Simulation summary

SnTiSi2O8 (Pm, no. 6); PBEsol (remark: doubtful: it includes the strain energy of another functional's geometry); excess enthalpy over a mechanical mixture of Pmn21 SnSiO4 and Pmn21 TiSiO4 10.40 meV per atom